First-principles data

CdZnSi2SbP3 (space group P1)
functional: GGA-PBEsol
longitudinal speed of sound in a polycrystal: 5.486 km/s
transverse speed of sound in a polycrystal: 3.054 km/s
elastic Debye temperature: 363.2 K